## ScZr₂TiN₄ in P2/m, No. 10
DFT (r2SCAN) results
reflectance trough wavelength: 420 nm
reflectance R(λ_dip): 11 %

## PtSc₇Cl₁₂ in R3̄, No. 148
DFT (r2SCAN) results
net magnetization: 0.05 μB/atom

## NiPt in I4/mmm, No. 139
DFT (r2SCAN) results
real permittivity ε′ at 633 nm: -19
ε″(633 nm): 22

## ZrNi₄Ga in F4̄3m, No. 216
DFT (r2SCAN) results
ΔH_f: -0.41 eV atom⁻¹